Simulation summary

Cl⁻ formation from gaseous MoCl₃Br₂ by electron-induced ion-pair dissociation, leaving MoCl₂Br₂⁺ by r²SCAN-D4//ωB97X-D3(BJ) (remark: not checked against measurements) -> 0 K thermochemical threshold energy 6.88 eV
wurtzite GaN co-doped with Mg (6.25% of cation sites) and W (2.08% of cation sites), σ = 0, single SQS configuration, Ga₄₄Mg₃WN₄₈ by r²SCAN+rVV10 -> mean Born effective charge of Ga, ⊥ c 2.66 e, mean transverse (Born) effective charge Z*T of Ga for displacement and polarization along c 2.78 e, mean Born effective charge of Mg, ⊥ c 1.85 e, mean transverse (Born) effective charge Z*T of Mg for displacement and polarization along c 2.06 e, mean Born effective charge of W, ⊥ c 3.35 e, mean transverse (Born) effective charge Z*T of W for displacement and polarization along c 4.40 e
reaction [CH3][N]1[Si]2[N]([CH3])[C]12[CH3]* → cyclo[C(CH3)(NCH3)N(CH3)Si]* on Ru(10-11) by optB88-vdW//rev-vdW-DF2 (remark: not checked against measurements; a bond is so stretched that an adsorbate may be little more than its pieces; a pose with a barely broken bond is lower) -> energy of reaction with all species adsorbed separately -0.29 eV
aluminum-doped tetragonal Hf₀.₅Zr₀.₅O₂ (P42/nmc), 6.25% of cation sites, with O vacancies on 1.56% (compensating) plus 1.56% (uncompensated) of O sites, σ = 0, single SQS configuration, Hf₁₅Zr₁₅Al₂O₆₂ by DFT (r2SCAN) (remark: not checked against measurements; the tetragonal cell is distorted, and is tetragonal only on average; the cell is held, and may deform if free) -> tr(ε∞)/3 4.95
gas-phase reaction GeH3Br → GeH3 + Br by ωB97M(2)//PBE0-D3(BJ) -> bond dissociation enthalpy at 298 K 344.1 kJ mol⁻¹
hydroxylated w-ZnO(0001) with a bridging OH coverage of 5.6 nm⁻², O atom (in C2H5O; bonded to C, and to Zn of the surface; accepting 2 H bonds from O) of reacted EtOH (split into C2H5O (on Zn) and H (on O)), θ = 0.92 nm⁻² by r²SCAN ΔSCF on r²SCAN+rVV10 geometries (remark: not checked against measurements; the slab has an unscreened polarization field; other products may be lower) -> core-level O 1s binding-energy shift (relative to O bonded to H and C in gaseous EtOH) -4.79 eV, initial-state part of the O 1s shift (relative to O bonded to H and C in gaseous EtOH) -2.20 eV, final-state (screening) part of the O 1s shift (relative to O bonded to H and C in gaseous EtOH) -2.59 eV
non-crystalline Al₂O₃ with 7.2 surface OH groups per square nanometer, Si2H6 adsorbed, 10 Pa gas pressure, 1.11 nm² cell by transition-state theory on rev-vdW-DF2//r²SCAN+rVV10 (remark: not checked against measurements; includes a surface proton's move; one patch of a glass that a learned potential made; the slab has a lower form) -> log10(equilibrium coverage) of the molecularly adsorbed species at 250 °C, as a fraction of sites and with reactions neglected -7.3
gaseous Ru(C2H4)(CO)2, name: dicarbonyl(ethylene)ruthenium by r²SCAN-D4//ωB97X-D3(BJ) (remark: not checked against measurements) -> vertical IE 8.30 eV, ionization energy (adiabatic) 7.39 eV, electron affinity (vertical) 0.89 eV, adiabatic electron affinity EA_ad 1.59 eV, vertical photodetachment energy of the anion 2.81 eV
freestanding (011)-oriented HfO₂ thin film 8 cation layers thick, cut from the ferroelectric orthorhombic Pca2_1 phase, polar axis along c, 2 O per surface replaced by 2 F each, per 37 Å² cell by r²SCAN+rVV10 (remark: not checked against measurements; includes the effect of the field from its faces' net charge; rough, as the bare film leaves this phase) -> substitution energy per O replaced with 2 F, relative to the clean slab, with HF as reactant and H₂O as by-product (negative if exothermic) -2.143 eV
Ir(111) with 8.8 O per nm² on its terrace, etch step *IrO + *O → IrO2(g) (the Ir is an adatom, and takes O from the terrace), 1.02 nm² cell by r²SCAN+rVV10 (remark: not checked against measurements; the open-shell product is less sure) -> reaction energy with the separated products as the final state 2.60 eV
YCoIn₅ [P4/mmm, #123], cell and coordinates from the r²SCAN meta-GGA by r²SCAN + Boltzmann transport with a constant mean free path (remark: not checked against measurements) -> orbital MR (B ⊥ I, Bλ = 100 T nm, three-axis average) 1.8 %, orbital MR (B ⊥ I, Bλ = 1000 T nm, three-axis average) 43 %, longitudinal orbital MR (three-axis average, field × mean free path = 100 T nm) 0.48 %, longitudinal orbital MR (three-axis average, field × mean free path = 1000 T nm) 9.6 %
gas-phase dissociative ionization e⁻ + HfCp2Me → HfCpMe⁺ + Cp + 2 e⁻ by B2GP-PLYP-D3(BJ)//ωB97X-D3(BJ) (remark: not checked against measurements) -> 0 K thermochemical threshold energy 10.87 eV
gaseous NbI3, name: niobium triiodide by ωB97M-V without VV10//ωB97X-D3(BJ) (remark: not checked against measurements) -> mean static electronic polarizability volume α′ 25.5 Å^3
gas-phase reaction TiCl4(thf) → TiCl4 + THF, thf: tetrahydrofuran by a collision-limit estimate on r²SCAN-D4//PBE0-D3(BJ) (remark: not checked against measurements) -> upper-limit estimate of log10(k∞ / s⁻¹) at T = 200 °C 12.4
Ti substituting for Al at the Σ5 (310)[001] symmetric tilt grain boundary in CsCl-type IrAl, most stable site, one solute atom per 0.85 nm² by DFT (r2SCAN) -> d_min(Ti-Ir) at the Ti solute 2.70 angstrom, d_min(Ti-Al) at the Ti solute 3.00 angstrom, Ti solute charge from Bader analysis 1.63 e, atomic volume of the Ti solute (Voronoi) 16.0 Å^3
perovskite (SrTiO₃)_8 containing 1 Ti-site In and 1 O-site F, stress-free P1 cell, most stable ordering found, pseudocubic frame with a ≤ b ≤ c by DFT (PBEsol) (remark: not checked against measurements; omits the quantum motion that keeps real SrTiO3 non-polar; includes local shifts around the defects) -> average a-axis polar displacement of titanium atoms 0.052 angstrom, mean polar off-centring of titanium along the b axis 0.064 angstrom, c component of the average Ti polar displacement 0.069 angstrom
unsupported w-AlN(0001) film (P6_3mc, 10 cation layers), (2×2) surface cell of 33 Å², F⁻ added to the positive face and H⁺ to the negative face, 3 of each by one-shot HSE06 on r²SCAN+rVV10 orbitals and geometries (remark: not checked against measurements) -> E_surf (mean of both faces, relative to the crystal and free HF at 0 K) -0.01 J/m2, ΔE vs. bulk WZ (P63mc) + free HF at 0 K -1.5 meV per cation
δ-ZnCl₂ (100) slab, reaction Zn(PMe3)* + 2 Cl* → Zn vacancy + ZnCl2(PMe3)(g) at a top Zn atom (originally bonded to 4 Cl), surface area of 1.82 nm² per cell by rev-vdW-DF2//r²SCAN+rVV10 (remark: not checked against measurements) -> E_des of the etch product 2.25 eV
a-Si₃N₄ with 4.3 NH₂/nm² and 4.3 NH/nm², reaction [C2H3O2]* + HfI4 → I* + [C2H3O2]HfI3 at a full inhibitor layer of acetic acid (bound by AcOH + NH2* → C2H3O2* + NH3; 4.3 per nm²), less one molecule per cell,, 10 Pa gas pressure, 1.16 nm² cell by transition-state theory on ωB97M-V//r²SCAN+rVV10 (remark: not checked against measurements; its edge-sharing tetrahedra may be unusually reactive; one patch of a glass that a learned potential made; the slab has a lower form; with estimated vibrations) -> log₁₀ of the net reaction rate per surface site (s⁻¹) at 150 °C, side reactions ignored -20.0, log₁₀ of the net reaction rate per surface site (s⁻¹) at 250 °C, side reactions ignored -13.6, log₁₀ of the net reaction rate per surface site (s⁻¹) at 350 °C, side reactions ignored -9.3
amorphous Ga-Zn oxide (Ga:Zn = 1:1), Ga atom (neighbours O at 1.84, 1.84, 1.85 and 1.87 Å; nearest metal Ga at 3.18 Å; 3.1 Å from the defect) at interstitial H (charge 0; as H on metal; nearest metals Zn at 1.7 Å, Zn at 2.0 Å, Ga at 3.0 Å, Ga at 3.1 Å and Ga at 3.1 Å) by LAK on r²SCAN geometries (remark: a learned potential made the glass; this form is never the stable one in HSE06) -> s-channel spin population in the atom's projector augmented-wave sphere -0.001 electrons, atomic p spin population (PAW sphere) 0.000 electrons, net spin of d character in the atom's projector augmented-wave sphere 0.001 electrons
bare W(110) slab, reaction [C4H10O3P]H* + Hf(OtBu)4 → [C4H10O3P]Hf(OtBu)3* + tBuOH (Hf(OtBu)4 = tetrakis(tert-butoxo)hafnium) at a full inhibitor layer of butylphosphonic acid (bound by BuPO3H2 → PC4H10O3* + ½ H2; 5.4 per nm²), A = 1.48 nm² per cell by optB88-vdW//r²SCAN+rVV10 (remark: not checked against measurements; a lower path may exist; from a constrained structure, not a true saddle) -> TS energy relative to separated reactants 5.30 eV, activation barrier relative to the adsorbed state 6.51 eV
reaction MoH2(EtCp)2(g) + 7 N2H4(g) → Mo(s) + 14 HCN(g) + 17 H2(g) by r²SCAN+rVV10//rev-vdW-DF2 (remark: this method missed its lab check, putting depositions too far uphill) -> ZPE-uncorrected reaction energy (electronic energies only) 20.16 eV, reaction Gibbs energy at 200 °C with all gaseous species at partial pressures of 1 bar 0.21 eV, reaction Gibbs energy at 300 °C with all gaseous species at partial pressures of 1 bar -3.01 eV, reaction Gibbs energy at 400 °C with all gaseous species at partial pressures of 1 bar -6.28 eV
amorphous In-Ga-Zn-O (In:Ga:Zn = 1:2:1), In atom (bonded to 5 O and 1 H; to 6 O without the defect; 2.00 Å from the defect) at an O vacancy holding two H (charge 0; as two H on metals; the missing O was bonded to 3 In; nearest metals In at 2.1 Å, In at 2.1 Å, In at 2.1 Å, Ga at 3.2 Å and Zn at 3.7 Å) by LAK on r²SCAN geometries (remark: such values missed their lab check, which had only other elements; a learned potential made the glass) -> QCC C_Q for In-115 180 MHz
Mg-doped, O-deficient tetragonal Hf₀.₅Zr₀.₅O₂ (P42/nmc) with Mg on 3.12% of cation sites and compensating vacancies on 1.56% of O sites, polar-phase (111) in-plane lattice, ε∥ = -3%, this phase in its lowest-energy epitaxial orientation, single quasirandom Zr₁₆Hf₁₅MgO₆₃ supercell by r²SCAN+rVV10 (remark: the tetragonal cell is distorted, and is tetragonal only on average) -> mass density 7.903 g/cm^3, effective polar optical phonon frequency 281 cm⁻¹